Relaxed structures from a DFT study of these cases:
- interstitial P in TaSi2 (P6222)
- a neutral Si vacancy in TaSi2 (P6222)
- P trapped at a vacancy of Si in TaSi2 (P6222)
- a neutral Ta vacancy in TaSi2 (P6222)
- P trapped at a vacancy of Ta in TaSi2 (P6222)
- P migration by the interstitial mechanism in TaSi2 (P6222); on the way P takes a site of Si and pushes that atom out

They can include metastable forms, forms that only their symmetry keeps from distorting, and reference structures, such as a clean host or a free molecule. Many lattices were held, and may come from another functional. Learned potentials proposed many of the starting structures, and made any amorphous part.

A supercell (1 P, 108 Si and 54 Ta atoms), relaxed in r2SCAN:
163
Lattice="0 0 13.1182 14.3445 0 0 -7.1723 12.4227 0" pbc="T T T"
Si 1.638 0.57 0.801
Si 5.536 11.851 0.801
Si 5.941 0.658 1.091
Si 10.605 0.696 1.115
Ta 3.628 2.088 1.091
Ta 8.348 2.075 1.093
Ta 13.12 2.064 1.07
Si 1.255 3.483 1.089
Si 6.036 3.49 1.092
Si 10.794 3.499 1.074
Si -1.261 4.795 1.085
Si 3.529 4.801 1.093
Si 8.298 4.801 1.089
Ta -3.586 6.211 1.091
Ta 1.206 6.215 1.089
Ta 5.967 6.207 1.089
Si -1.126 7.62 1.089
Si 3.643 7.621 1.092
Si 8.434 7.627 1.085
Si -3.622 8.923 1.074
Si 1.137 8.932 1.092
Si 5.917 8.938 1.089
Ta -1.175 10.346 1.092
Ta 3.545 10.334 1.091
Ta -5.948 10.358 1.07
Si -3.432 11.726 1.115
Si 1.231 11.763 1.091
P 0 0.001 2.192
Ta 7.172 -0.001 3.281
Ta 11.943 0.028 3.302
Si 4.784 1.305 3.288
Si 9.539 1.324 3.298
Si 2.389 2.828 3.284
Si 7.163 2.835 3.284
Si 11.871 2.89 3.256
Ta -0.006 4.188 3.282
Ta 4.779 4.151 3.284
Ta 9.549 4.155 3.28
Si 7.167 5.449 3.28
Si -2.4 5.474 3.281
Si 2.394 5.457 3.28
Si 9.572 6.948 3.281
Si 0.005 6.973 3.28
Si 4.779 6.965 3.28
Ta 7.178 8.234 3.282
Ta -2.376 8.267 3.28
Ta 2.393 8.271 3.284
Si -4.699 9.532 3.256
Si 0.01 9.587 3.284
Si 4.783 9.594 3.284
Si -2.366 11.098 3.298
Si 2.389 11.117 3.288
Ta -4.771 12.393 3.302
Si -0.328 1.71 3.573
Si 7.5 10.712 3.573
Si 3.666 0.648 5.469
Si 13.168 0.606 5.538
Si 8.42 0.656 5.472
Ta 1.223 2.068 5.5
Ta 5.974 2.068 5.47
Ta 10.75 2.073 5.472
Si -1.285 3.524 5.496
Si 3.532 3.489 5.465
Si 8.299 3.487 5.469
Si 1.267 4.796 5.471
Si 6.036 4.797 5.468
Si 10.805 4.8 5.469
Ta -1.197 6.211 5.468
Ta 3.586 6.211 5.464
Ta 8.37 6.21 5.468
Si -3.633 7.621 5.469
Si 1.136 7.625 5.468
Si 5.905 7.626 5.471
Si -1.126 8.934 5.469
Si 3.64 8.933 5.465
Si 8.457 8.898 5.495
Ta -3.578 10.349 5.472
Ta 1.198 10.354 5.47
Ta 5.949 10.353 5.5
Si -5.996 11.815 5.538
Si -1.248 11.766 5.472
Si 3.506 11.774 5.469
Ta 3.586 2.07 7.648
Ta -5.974 10.347 7.65
Ta 3.587 10.352 7.648
Si 1.137 0.666 7.682
Si 5.918 0.652 7.653
Si 10.69 0.655 7.658
Ta -1.199 2.075 7.65
Ta 8.368 2.073 7.65
Si 1.257 3.499 7.661
Si 6.04 3.487 7.652
Si 10.814 3.49 7.655
Si -1.254 4.808 7.665
Si 3.527 4.797 7.653
Si 8.305 4.795 7.654
Ta -3.586 6.211 7.653
Ta 1.196 6.213 7.654
Ta 5.976 6.209 7.654
Si -1.133 7.627 7.654
Si 3.645 7.624 7.653
Si 8.426 7.613 7.665
Si -3.642 8.932 7.655
Si 1.133 8.935 7.652
Si 5.915 8.922 7.66
Ta -1.196 10.349 7.65
Si -3.518 11.767 7.658
Si 1.254 11.77 7.653
Si 6.035 11.755 7.682
Ta 2.397 0 9.841
Ta 7.172 0 9.838
Ta 11.948 0 9.841
Si 0.009 1.318 9.809
Si 4.791 1.318 9.826
Si 9.557 1.311 9.837
Si 2.402 2.838 9.831
Si 7.172 2.832 9.837
Si 11.949 2.837 9.833
Ta 0 4.14 9.843
Ta 4.783 4.142 9.837
Ta 9.561 4.139 9.841
Si 7.172 5.448 9.839
Si -2.394 5.451 9.839
Si 2.392 5.453 9.838
Si 0.001 6.974 9.839
Si 4.781 6.969 9.838
Si 9.566 6.971 9.839
Ta -2.389 8.283 9.84
Ta 2.389 8.28 9.837
Ta 7.172 8.282 9.843
Si -4.777 9.585 9.833
Si 0 9.59 9.837
Si 4.77 9.583 9.831
Si -2.384 11.11 9.836
Si 2.381 11.104 9.826
Si 7.163 11.103 9.809
Si 3.693 0.649 11.996
Si 8.417 0.664 12.022
Si 13.231 0.716 11.952
Ta 1.181 2.093 11.992
Ta 5.978 2.068 12.023
Ta 10.752 2.076 12.019
Si -1.271 3.5 12.023
Si 3.52 3.495 12.02
Si 8.301 3.492 12.022
Si 1.256 4.803 12.026
Si 6.036 4.796 12.023
Si 10.814 4.802 12.019
Ta -1.195 6.208 12.021
Ta 3.586 6.211 12.027
Ta 8.368 6.214 12.021
Si -3.642 7.62 12.018
Si 1.137 7.626 12.023
Si 5.917 7.619 12.026
Si -1.129 8.93 12.022
Si 3.652 8.927 12.02
Si 8.443 8.922 12.023
Ta -3.58 10.346 12.018
Ta 5.992 10.329 11.992
Ta 1.194 10.354 12.023
Si -6.058 11.706 11.952
Si -1.245 11.758 12.022
Si 3.479 11.773 11.996

A supercell (1 P, 108 Si and 54 Ta atoms), relaxed in r2SCAN:
163
Lattice="0 0 13.1182 14.3445 0 0 -7.1723 12.4227 0" pbc="T T T"
Si 1.132 0.638 1.11
Si 5.92 0.646 1.099
Si 10.695 0.653 1.093
Ta -1.192 2.071 1.091
Ta 3.588 2.061 1.097
Ta 8.367 2.068 1.092
Si 1.256 3.48 1.117
Si 6.044 3.484 1.103
Si 10.815 3.489 1.089
Si -1.266 4.798 1.093
Si 3.531 4.8 1.118
Si 8.307 4.792 1.091
Ta 1.194 6.216 1.082
Ta 5.974 6.211 1.088
Ta 10.756 6.212 1.088
Si -1.14 7.629 1.092
Si 3.648 7.641 1.099
Si 8.429 7.627 1.093
Si -3.648 8.931 1.096
Si 1.136 8.944 1.101
Si 5.918 8.94 1.094
Ta -1.196 10.348 1.095
Ta 8.367 10.348 1.099
Ta 3.588 10.354 1.093
Si -3.527 11.751 1.11
Si 1.259 11.767 1.095
Si 6.035 11.766 1.096
Si 2.402 5.467 3.236
Ta 2.393 0.002 3.289
Ta 7.176 -0.001 3.283
Ta 11.955 0.003 3.28
Si -0.006 1.313 3.284
Si 4.788 1.302 3.28
Si 9.56 1.307 3.277
Si 2.378 2.814 3.259
Si 7.177 2.829 3.279
Si 11.933 2.817 3.259
Ta -0.011 4.14 3.278
Ta 4.784 4.141 3.286
Ta 9.559 4.14 3.275
Si -2.402 5.452 3.271
Si 7.18 5.459 3.267
Si -0.004 6.976 3.265
Si 4.796 6.985 3.269
Si 9.561 6.975 3.275
Ta -2.391 8.278 3.281
Ta 2.392 8.284 3.28
Ta 7.175 8.288 3.278
Si -4.78 9.59 3.282
Si -0.002 9.593 3.278
Si 4.785 9.598 3.279
Si -2.385 11.11 3.282
Si 2.394 11.115 3.279
Si 7.172 11.114 3.282
Si 3.51 3.426 5.407
Si -1.348 3.51 5.408
Si 6.087 4.791 5.436
Si 1.276 4.872 5.358
Ta -1.213 6.229 5.449
Ta 3.57 6.235 5.42
Si 3.666 0.636 5.469
Si 8.433 0.65 5.464
Si 13.216 0.652 5.466
Ta 1.2 2.073 5.476
Ta 5.987 2.062 5.461
Ta 10.751 2.074 5.462
Si 8.315 3.479 5.462
Si 10.79 4.816 5.461
Ta 8.368 6.213 5.461
Si -3.658 7.638 5.462
Si 1.113 7.649 5.457
Si 5.912 7.638 5.458
Si -1.143 8.948 5.459
Si 3.646 8.945 5.465
Si 8.425 8.941 5.465
Ta 1.198 10.349 5.462
Ta -3.585 10.353 5.463
Ta 5.977 10.359 5.471
Si -6.034 11.767 5.468
Si -1.249 11.762 5.464
Si 3.528 11.77 5.463
P 0.697 3.63 7.338
Si 4.009 4.738 7.373
Si 5.947 0.641 7.642
Ta 3.654 2.057 7.638
Ta 13.135 2.087 7.634
Si 10.79 3.484 7.647
Si 8.328 4.8 7.65
Ta 1.14 6.187 7.602
Ta 6.018 6.229 7.647
Si -1.163 7.642 7.634
Si 3.643 7.622 7.64
Si -3.654 8.942 7.649
Si 1.126 8.933 7.644
Ta 3.599 10.356 7.644
Si -3.515 11.761 7.648
Si 1.27 11.761 7.649
Si 1.161 0.639 7.658
Si 10.698 0.652 7.65
Ta 8.387 2.066 7.652
Si 6.12 3.45 7.676
Si -1.366 4.856 7.657
Ta 10.726 6.222 7.651
Si 8.425 7.634 7.652
Si 5.918 8.942 7.652
Ta -1.189 10.349 7.652
Ta 8.359 10.354 7.65
Si 6.04 11.775 7.653
Si 2.344 4.052 8.685
Si 4.866 1.244 9.832
Si 9.572 1.302 9.842
Si 11.953 2.827 9.842
Ta 9.564 4.139 9.84
Si 7.176 5.447 9.847
Si -0.056 7.01 9.818
Si 4.785 6.97 9.842
Si 9.553 6.976 9.845
Ta -2.401 8.289 9.838
Ta 2.386 8.313 9.837
Ta 7.171 8.294 9.843
Si -4.783 9.586 9.842
Si -0.005 9.603 9.842
Si 4.782 9.598 9.838
Si -2.375 11.083 9.844
Si 2.399 11.107 9.839
Si 7.171 11.103 9.842
Ta 0.021 12.401 9.841
Ta 4.785 12.412 9.841
Si 0.006 1.31 9.85
Si 7.194 2.82 9.857
Ta 4.797 4.128 9.872
Ta -0.017 4.154 9.852
Si -2.417 5.467 9.852
Ta -4.767 12.355 9.856
Si 2.701 2.417 10.128
Si 2.152 5.796 10.078
Si 13.203 0.65 12.027
Si 8.437 0.652 12.029
Ta 5.987 2.066 12.036
Ta 10.761 2.071 12.027
Si -1.273 3.489 12.025
Si 8.316 3.482 12.03
Si 6.061 4.788 12.031
Si 10.813 4.795 12.028
Ta -1.2 6.21 12.025
Ta 8.368 6.208 12.03
Si -3.652 7.627 12.028
Si 5.924 7.631 12.024
Si 1.107 7.658 12.044
Si -1.143 8.936 12.028
Si 3.655 8.934 12.029
Si 8.428 8.935 12.029
Ta -3.58 10.346 12.033
Ta 1.193 10.353 12.029
Ta 5.975 10.351 12.024
Si -6.049 11.764 12.039
Si -1.239 11.759 12.032
Si 3.527 11.767 12.026
Si 3.68 0.61 12.064
Ta 1.169 2.059 12.075
Si 3.563 3.52 12.091
Si 1.216 4.753 12.071
Ta 3.62 6.206 12.062

A supercell (1 P, 107 Si and 54 Ta atoms), relaxed in r2SCAN:
162
Lattice="0 0 13.1182 14.3445 0 0 -7.1723 12.4227 0" pbc="T T T"
P 1.102 0.64 1.095
Si 5.92 0.658 1.092
Si 10.692 0.654 1.093
Ta -1.172 2.059 1.09
Ta 3.565 2.06 1.092
Ta 8.37 2.071 1.093
Si 1.264 3.531 1.098
Si 6.044 3.489 1.093
Si 10.822 3.485 1.092
Si -1.259 4.793 1.095
Si 3.531 4.797 1.094
Si 8.307 4.795 1.093
Ta -3.586 6.211 1.092
Ta 1.2 6.214 1.092
Ta 5.979 6.213 1.092
Si -1.132 7.628 1.093
Si 3.649 7.626 1.093
Si 8.43 7.629 1.094
Si -3.65 8.936 1.09
Si 1.137 8.938 1.093
Si 5.913 8.932 1.093
Ta 3.582 10.349 1.092
Ta -5.975 10.379 1.096
Ta -1.19 10.354 1.091
Si 6.006 11.748 1.093
Si -3.487 11.752 1.086
Si 1.258 11.769 1.093
Ta 2.374 0.013 3.23
Ta 7.17 0 3.28
Ta 11.957 0.005 3.277
Si -0.024 1.321 3.315
Si 4.782 1.311 3.274
Si 9.561 1.309 3.281
Si 2.394 2.849 3.284
Si 7.171 2.832 3.279
Si 11.95 2.834 3.274
Ta -0.002 4.139 3.284
Ta 4.783 4.14 3.278
Ta 9.565 4.139 3.279
Si -2.392 5.451 3.28
Si 2.392 5.455 3.28
Si 7.172 5.45 3.279
Si 0 6.972 3.279
Si 4.782 6.971 3.28
Si 9.563 6.972 3.279
Ta -2.392 8.281 3.278
Ta 2.391 8.282 3.28
Ta 7.172 8.281 3.278
Si -4.782 9.59 3.274
Si -0.001 9.589 3.28
Si 4.78 9.588 3.28
Si -2.392 11.112 3.282
Si 2.39 11.114 3.279
Si 7.163 11.102 3.287
Si 3.638 0.654 5.453
Si 8.428 0.654 5.466
Si 13.203 0.654 5.476
Ta 1.197 2.071 5.466
Ta 5.974 2.069 5.464
Ta 10.757 2.07 5.466
Si -1.258 3.485 5.469
Si 3.529 3.486 5.467
Si 8.306 3.485 5.465
Si 1.255 4.795 5.469
Si 6.038 4.795 5.465
Si 10.819 4.795 5.467
Ta -1.195 6.21 5.465
Ta 3.586 6.211 5.467
Ta 8.367 6.21 5.465
Si -3.647 7.626 5.465
Si 1.135 7.626 5.466
Si 5.917 7.626 5.465
Si -1.135 8.935 5.464
Si 3.647 8.936 5.466
Si 8.43 8.935 5.463
Ta -3.589 10.351 5.463
Ta 1.196 10.352 5.465
Ta 5.979 10.353 5.467
Si -6.025 11.768 5.457
Si -1.257 11.768 5.465
Si 3.524 11.768 5.465
Si 5.913 0.654 7.65
Si -3.647 8.935 7.65
Ta -5.976 10.352 7.646
Ta -1.196 10.351 7.649
Si -3.523 11.768 7.649
Si 1.133 0.653 7.652
Si 10.696 0.654 7.652
Ta -1.193 2.07 7.656
Ta 3.584 2.068 7.651
Ta 8.368 2.07 7.651
Si 1.259 3.485 7.654
Si 6.039 3.485 7.652
Si 10.821 3.486 7.653
Si -1.257 4.795 7.654
Si 3.523 4.793 7.653
Si 8.306 4.795 7.652
Ta -3.585 6.211 7.652
Ta 1.195 6.21 7.653
Ta 5.977 6.21 7.652
Si -1.134 7.627 7.652
Si 3.648 7.626 7.653
Si 8.43 7.627 7.651
Si 1.133 8.936 7.652
Si 5.915 8.934 7.652
Ta 3.588 10.352 7.651
Si 1.258 11.768 7.651
Si 6.041 11.768 7.653
Ta 2.393 0 9.839
Ta 11.957 -0.001 9.84
Si 0.007 1.316 9.847
Si 4.785 1.31 9.836
Si 9.563 1.308 9.839
Si 7.173 2.832 9.839
Si 11.954 2.832 9.842
Ta -0.001 4.136 9.842
Ta 4.779 4.137 9.84
Ta 9.562 4.14 9.84
Si -2.391 5.448 9.84
Si 2.391 5.447 9.838
Si 7.172 5.448 9.838
Si -0.001 6.972 9.84
Si 4.781 6.972 9.838
Si 9.562 6.971 9.838
Ta -2.391 8.281 9.839
Ta 2.391 8.281 9.839
Ta 7.173 8.28 9.838
Si -4.782 9.588 9.836
Si 0 9.59 9.838
Si 4.782 9.589 9.838
Si -2.39 11.111 9.836
Si 2.391 11.113 9.838
Si 7.17 11.106 9.829
Ta 0.001 12.421 9.837
Si 2.387 2.822 9.852
Si 3.662 0.649 12.021
Si 8.428 0.654 12.024
Si 13.197 0.651 12.019
Ta 5.975 2.072 12.027
Ta 10.759 2.07 12.027
Si -1.257 3.486 12.031
Si 3.528 3.483 12.029
Si 8.307 3.485 12.026
Si 1.254 4.796 12.021
Si 6.037 4.795 12.025
Si 10.819 4.795 12.025
Ta -1.196 6.21 12.026
Ta 3.585 6.209 12.024
Ta 8.367 6.212 12.025
Si -3.646 7.625 12.024
Si 1.134 7.626 12.024
Si 5.916 7.625 12.023
Si -1.135 8.935 12.025
Si 3.648 8.935 12.025
Si 8.428 8.934 12.03
Ta -3.587 10.351 12.021
Ta 1.197 10.351 12.024
Ta 5.982 10.352 12.028
Si -6.039 11.742 11.992
Si -1.251 11.766 12.023
Si 3.524 11.766 12.024
Ta 1.197 2.047 12.076

A supercell (1 P, 108 Si and 53 Ta atoms), relaxed in r2SCAN:
162
Lattice="0 0 13.1182 14.3445 0 0 -7.1723 12.4227 0" pbc="T T T"
Si 1.171 0.587 1.106
Si 5.891 0.646 1.088
Si 10.697 0.656 1.088
Ta -1.192 2.07 1.08
Ta 3.541 2.065 1.142
Ta 8.364 2.071 1.096
Si 1.22 3.506 1.07
Si 6.038 3.486 1.098
Si 10.824 3.486 1.091
Si -1.265 4.8 1.086
Si 3.512 4.809 1.094
Si 8.305 4.795 1.093
Ta 1.187 6.223 1.085
Ta 5.973 6.212 1.094
Ta 10.753 6.208 1.092
Si -1.144 7.629 1.087
Si 3.645 7.636 1.089
Si 8.429 7.624 1.097
Si -3.659 8.937 1.093
Si 1.119 8.944 1.092
Si 5.917 8.939 1.09
Ta 8.357 10.339 1.055
Ta -1.217 10.353 1.098
Ta 3.578 10.354 1.089
Si -3.661 11.737 1.141
Si 1.248 11.769 1.087
Si 6.019 11.755 1.081
P 2.388 0.81 3.277
Si -0.069 1.321 3.284
Si 4.85 1.32 3.274
Si 9.565 1.306 3.279
Si 7.167 2.838 3.282
Si 11.959 2.837 3.276
Si 2.391 3.115 3.279
Ta 9.564 4.142 3.279
Ta -0.004 4.177 3.278
Ta 4.786 4.176 3.281
Si -2.395 5.464 3.28
Si 7.179 5.465 3.279
Si 2.391 5.575 3.279
Si -0.007 6.99 3.276
Si 4.789 6.988 3.282
Si 9.563 7 3.279
Ta -2.388 8.277 3.274
Ta 2.392 8.313 3.28
Ta 7.172 8.277 3.285
Si -4.781 9.632 3.279
Si -0.019 9.611 3.285
Si 4.801 9.611 3.273
Si -2.432 11.128 3.299
Si 2.391 11.121 3.279
Si 7.215 11.124 3.261
Ta -0.007 12.421 3.279
Ta 4.789 12.417 3.28
Si 3.609 0.588 5.45
Ta 1.241 2.065 5.415
Si -5.898 11.736 5.415
Si 13.231 0.647 5.47
Si 8.43 0.657 5.469
Ta 5.976 2.069 5.476
Ta 10.764 2.071 5.463
Si -1.253 3.484 5.459
Si 3.564 3.504 5.486
Si 8.307 3.485 5.466
Si 1.268 4.809 5.465
Si 6.047 4.801 5.471
Si 10.819 4.796 5.465
Ta -1.19 6.212 5.463
Ta 3.595 6.224 5.473
Ta 8.374 6.209 5.465
Si -3.644 7.624 5.461
Si 1.14 7.636 5.468
Si 5.928 7.628 5.471
Si -1.136 8.941 5.468
Si 3.661 8.944 5.466
Si 8.44 8.938 5.464
Ta -3.573 10.339 5.503
Ta 1.205 10.353 5.468
Ta 5.998 10.353 5.458
Si -1.231 11.754 5.478
Si 3.538 11.769 5.472
Si 1.137 0.646 7.629
Si 10.703 0.659 7.65
Ta -1.191 2.068 7.645
Ta 3.594 2.065 7.645
Si 1.262 3.472 7.639
Si -1.251 4.794 7.648
Si 6.054 11.766 7.646
Si 5.909 0.652 7.658
Ta 8.366 2.071 7.651
Si 6.04 3.485 7.658
Si 10.824 3.485 7.65
Si 3.526 4.8 7.656
Si 8.308 4.795 7.654
Ta -3.583 6.209 7.65
Ta 1.195 6.207 7.65
Ta 5.979 6.212 7.656
Si -1.132 7.624 7.652
Si 3.652 7.633 7.655
Si 8.43 7.625 7.65
Si -3.648 8.93 7.66
Si 1.136 8.937 7.653
Si 5.921 8.942 7.65
Ta -1.188 10.348 7.663
Ta 8.366 10.348 7.655
Ta 3.593 10.356 7.652
Si -3.519 11.759 7.675
Si 1.261 11.769 7.655
Ta 2.392 0.004 9.839
Si 0.008 1.308 9.83
Si 4.776 1.308 9.846
Si 9.564 1.31 9.838
Si 2.391 2.824 9.838
Si 7.17 2.83 9.842
Si 11.957 2.83 9.835
Ta 0.005 4.137 9.834
Ta 4.779 4.137 9.842
Ta 9.564 4.136 9.838
Si -2.388 5.446 9.836
Si 2.392 5.444 9.838
Si 7.172 5.446 9.84
Si 0.002 6.971 9.837
Si 4.78 6.971 9.84
Si 9.563 6.971 9.838
Ta -2.389 8.279 9.838
Ta 2.391 8.28 9.838
Ta 7.171 8.279 9.838
Si -4.781 9.589 9.838
Si 0.004 9.587 9.842
Si 4.779 9.586 9.835
Si -2.394 11.116 9.84
Si 2.391 11.11 9.839
Si 7.176 11.116 9.837
Ta 0.001 12.42 9.843
Ta 4.781 12.42 9.833
Si 3.645 0.647 12.046
Si 8.423 0.66 12.026
Si 13.216 0.653 12.017
Ta 1.189 2.065 12.03
Ta 5.975 2.068 12.031
Ta 10.762 2.071 12.025
Si -1.254 3.485 12.017
Si 3.522 3.471 12.036
Si 8.306 3.484 12.025
Si 1.255 4.801 12.018
Si 6.032 4.795 12.028
Si 10.818 4.797 12.021
Ta -1.195 6.213 12.02
Ta 3.588 6.207 12.024
Ta 8.366 6.209 12.025
Si -3.645 7.624 12.025
Si 1.132 7.632 12.02
Si 5.916 7.624 12.024
Si -1.141 8.943 12.025
Si 3.644 8.937 12.022
Si 8.428 8.931 12.015
Ta -3.583 10.348 12.019
Ta 5.969 10.349 12.012
Ta 1.189 10.356 12.024
Si -6.041 11.757 12
Si -1.269 11.765 12.029
Si 3.523 11.768 12.02

A supercell (1 P, 108 Si and 53 Ta atoms), relaxed in r2SCAN:
162
Lattice="0 0 13.1182 14.3445 0 0 -7.1723 12.4227 0" pbc="T T T"
Ta 8.358 10.328 1.042
Si 1.173 0.607 1.104
Si 5.926 0.635 1.066
Si 10.703 0.651 1.088
Ta 3.567 2.038 1.138
Ta -1.184 2.061 1.098
Ta 8.37 2.065 1.096
Si 1.242 3.467 1.096
Si 6.049 3.483 1.093
Si 10.835 3.479 1.097
Si -1.253 4.794 1.09
Si 3.518 4.79 1.1
Si 8.313 4.792 1.092
Ta 1.197 6.212 1.093
Ta 5.974 6.202 1.093
Ta 10.76 6.202 1.092
Si -1.141 7.623 1.086
Si 3.648 7.628 1.091
Si 8.43 7.616 1.093
Si -3.658 8.926 1.084
Si 1.126 8.938 1.09
Si 5.921 8.934 1.089
Ta 3.588 10.349 1.087
Ta -1.219 10.352 1.095
Si -3.649 11.707 1.073
Si 1.261 11.762 1.087
Si 6.029 11.75 1.083
P 3.027 0.364 3.114
Si 4.998 1.441 3.236
Si 0.04 1.256 3.305
Si 9.577 1.307 3.283
Si 11.979 2.823 3.288
Si 2.368 2.945 3.306
Si 7.217 2.864 3.297
Ta 9.574 4.146 3.28
Ta -0.001 4.165 3.278
Ta 4.79 4.161 3.288
Si -2.386 5.457 3.28
Si 2.392 5.478 3.284
Si 7.181 5.463 3.279
Si -0.003 6.98 3.277
Si 4.788 6.981 3.28
Si 9.565 6.992 3.278
Ta -2.394 8.277 3.27
Ta 2.393 8.293 3.278
Ta 7.173 8.272 3.282
Si -4.8 9.597 3.277
Si -0.001 9.599 3.276
Si 4.807 9.607 3.269
Si -2.369 11.105 3.3
Si 2.404 11.116 3.276
Si 7.25 11.169 3.261
Ta 0.022 12.42 3.279
Ta 4.801 12.421 3.278
Si -5.906 11.785 5.406
Si 3.522 0.631 5.45
Si 8.434 0.661 5.47
Si 13.208 0.664 5.472
Ta 1.187 2.098 5.503
Ta 5.983 2.085 5.486
Ta 10.763 2.074 5.47
Si -1.246 3.486 5.465
Si 3.539 3.487 5.479
Si 8.318 3.491 5.477
Si 1.261 4.811 5.467
Si 6.042 4.804 5.473
Si 10.822 4.798 5.467
Ta -1.192 6.218 5.462
Ta 3.595 6.223 5.468
Ta 8.371 6.209 5.465
Si -3.646 7.625 5.457
Si 1.141 7.635 5.465
Si 5.927 7.63 5.468
Si -1.137 8.949 5.46
Si 3.662 8.948 5.459
Si 8.432 8.946 5.461
Ta -3.581 10.336 5.498
Ta 1.203 10.357 5.462
Ta 6.001 10.359 5.451
Si -1.263 11.789 5.466
Si 3.539 11.773 5.47
Si 1.127 0.641 7.649
Ta -3.581 6.212 7.65
Si -1.133 7.632 7.65
Si 8.431 7.628 7.645
Si 1.136 8.943 7.649
Si 5.922 8.948 7.644
Ta -1.191 10.358 7.648
Ta 3.592 10.357 7.648
Ta 8.361 10.352 7.65
Si 6.049 11.769 7.643
Si 5.904 0.661 7.655
Si 10.697 0.657 7.653
Ta -1.193 2.076 7.655
Ta 3.588 2.072 7.656
Ta 8.368 2.073 7.657
Si 1.262 3.494 7.659
Si 6.046 3.494 7.663
Si 10.827 3.49 7.654
Si -1.252 4.801 7.652
Si 3.527 4.804 7.654
Si 8.308 4.8 7.657
Ta 1.198 6.219 7.653
Ta 5.979 6.217 7.655
Si 3.651 7.634 7.651
Si -3.65 8.935 7.65
Si -3.528 11.768 7.664
Si 1.261 11.771 7.651
Ta 2.391 0 9.844
Ta 7.173 0.001 9.837
Si 0.005 1.306 9.834
Si 4.778 1.309 9.842
Si 9.567 1.309 9.839
Si 2.388 2.825 9.84
Si 7.172 2.829 9.842
Si 11.955 2.831 9.841
Ta 0.001 4.139 9.841
Ta 4.778 4.137 9.842
Ta 9.564 4.139 9.84
Si -2.388 5.448 9.837
Si 2.392 5.447 9.842
Si 7.172 5.446 9.84
Si -0.001 6.973 9.837
Si 4.778 6.97 9.84
Si 9.562 6.97 9.836
Ta -2.393 8.283 9.836
Ta 2.388 8.28 9.837
Ta 7.168 8.275 9.834
Si -4.789 9.587 9.827
Si 0.002 9.591 9.834
Si 4.779 9.586 9.831
Si -2.394 11.116 9.826
Si 2.391 11.111 9.836
Si 7.173 11.113 9.836
Ta 4.781 12.421 9.835
Si 3.65 0.647 12.027
Si 8.428 0.655 12.023
Si 13.212 0.651 12.024
Ta 1.186 2.065 12.02
Ta 5.984 2.064 12.024
Ta 10.762 2.067 12.027
Si -1.248 3.474 12.027
Si 3.522 3.465 12.026
Si 8.312 3.48 12.026
Si 1.257 4.792 12.028
Si 6.035 4.79 12.026
Si 10.821 4.791 12.024
Ta -1.192 6.206 12.021
Ta 3.59 6.201 12.03
Ta 8.369 6.202 12.023
Si -3.642 7.613 12.021
Si 1.136 7.624 12.023
Si 5.918 7.62 12.024
Si -1.135 8.935 12.022
Si 3.645 8.932 12.021
Si 8.428 8.922 12.008
Ta -3.58 10.333 11.995
Ta 5.97 10.344 12.012
Ta 1.192 10.351 12.021
Si -6.052 11.762 12.007
Si -1.262 11.753 12.016
Si 3.525 11.764 12.019
